First-principles data

Mo3ReS8 (P-6m2), +3% biaxial strain in the (0001) plane
functional: PBE
remark: doubtful
N(E) within ~0.4 eV of EF: 0.258 states/eV per atom
electron spin polarization in an energy window around EF: 11.99 %